With DFT-r2SCAN, we obtain for Ho<sub>3</sub>ScO<sub>6</sub> in #206 (window: 120 400) a Raman scattering efficiency of the strongest peak in the 120–400 cm⁻¹ range of 71.9 10⁻⁹ per cm and steradian, a differential Raman cross-section per unit volume summed over all non-LO lines between 120 and 400 cm⁻¹ of 164.5 10⁻⁹ per cm and steradian, an integrated intensity of the strongest Raman peak between 120 and 400 cm⁻¹ relative to the whole spectrum of 30 % and a highest zone-centre vibrational wavenumber excluding the longitudinal-optical (LO) shift of 610 cm⁻¹.
With DFT-r2SCAN, we obtain for LuMoO<sub>4</sub> in #2 (window: 120 400) a Raman scattering efficiency of the strongest peak in the 120–400 cm⁻¹ range of 452.5 10⁻⁹ per cm and steradian, a differential Raman cross-section per unit volume summed over all non-LO lines between 120 and 400 cm⁻¹ of 2343.8 10⁻⁹ per cm and steradian, an integrated intensity of the strongest Raman peak between 120 and 400 cm⁻¹ relative to the whole spectrum of 10 % and a highest zone-centre vibrational wavenumber excluding the longitudinal-optical (LO) shift of 834 cm⁻¹.